## initially clean W(110) with 14.2 H atoms added per nm², recoil ejection of W from the surface, kick along the outward normal to the W atom, which has 10 W-W and 3 W-H bonds to the surface and lies 1.10 Å below the highest atom, 0.85 nm² cell at 0 K
DFT-r2SCAN results
mean length of its W-W bonds to the surface (before the kick): 2.89 Å
mean length of its W-H bonds to the surface (before the kick): 1.99 Å
Bader charge of the kicked W (before the kick): 0.35 e
mean Bader charge of the H bonded to it (before the kick): -0.41 e
mean Bader charge of the W bonded to it (before the kick): 0.24 e